DFT results

tetragonal tungstic oxide [P4/ncc], (101) slab, 11.0 Å slab / r2SCAN (remark: doubtful: it includes the strain energy of another functional's geometry) / surface energy: 2.57 J/m²
GdF3 [Pnma], (010) surface, 10.4 Å film / SevenNet-l3i5 (machine-learned potential) / surface energy: 0.49 J/m²
Sr3Al2Si2 [Immm], (010) slab, 11.9 Å slab / PET-OMat-S (machine-learned potential) / surface energy: 0.68 J/m²
ScAgGa [P63/mmc], (11-20) slab, 8.9 Å slab / HSE06 (remark: doubtful: it includes the strain energy of another functional's geometry) / surface energy: 1.36 J/m²
HfTiB4 [I-4m2], (100) surface, 8.0 Å film / SCAN (remark: doubtful: it includes the strain energy of another functional's geometry) / surface energy: 3.81 J/m²
HgC4N2H4Br2 [C2/m], (100) slab, 17.9 Å slab / SevenNet-0 (machine-learned potential) / surface energy: 0.09 J/m²
Pd3AuBi2Sb6 [R-3], (0001) slab, 3.7 Å slab / r2SCAN / surface energy: 0.45 J/m²
Ti2CuAl [P21/m], (001) slab, 15.0 Å slab / PET-OMat-S (machine-learned potential) / surface energy: 2.09 J/m²
ordered In0.4Ga0.2Al0.4As [C2], (100) slab, 18.5 Å slab / LDA (remark: doubtful: it includes the strain energy of another functional's geometry) / surface energy: 1.06 J/m²
M-type GdTaO4 [C2/c], (110) surface, 14.4 Å film / r2SCAN / surface energy: 1.19 J/m²
VCr2Mn [I4/mmm], (100) slab, 4.0 Å slab / r2SCAN (remark: doubtful: it includes the strain energy of another functional's geometry) / surface energy: 3.25 J/m²
CaInO2Cl [C2/m], (100) slab, 10.8 Å slab / LDA (remark: doubtful: it includes the strain energy of another functional's geometry) / surface energy: 0.91 J/m²